Computed values

Calculations on Ta2Fe3Co (space group P63/mmc) with r2SCAN meta-GGA yield an a of 4.848 angstrom, a c-axis length of 7.864 angstrom, a ρ of 12.21 g/cc, a mean nearest-neighbour (NN) spacing of 2.523 angstrom and a minimum nearest-neighbour distance of 2.388 angstrom.